rev-vdW-DF2 run on trigonal SnIn4Te7 in P-3m1, #164 finished: density of states within about 0.4 eV of the Fermi level = 0.393 states/eV per atom
DFT-PBEsol run on cubic Nb4Mn4Ni4Tl3Ga in P-43m, #215 (remark: not the ground state) finished: density of states within about 0.4 eV of the Fermi level = 1.163 states/eV per atom, spin polarisation near the Fermi level = -20.41 %, shear modulus (Hill average) = 40.82 GPa, Young's modulus (Hill average) = 108.2 GPa, elastic constant C11 = 123.9 GPa, elastic constant C12 = 92.37 GPa
SOGGA11 run on hexagonal Mo3VS8 in P-6m2, #187, under an applied pressure of 3 GPa finished: density of states within about 0.4 eV of the Fermi level = 0.212 states/eV per atom, spin polarisation near the Fermi level = -3.37 %, largest spin moment on one atom = 0.293 μB
DFT (r2SCAN) run on Zr2WTi2C5 in R3m, R3m order with 25% unlike pairs finished: density of states within about 0.4 eV of the Fermi level = 0.230 states/eV per atom, energy relative to the R-3m order with 0% unlike pairs = 5.466 meV/atom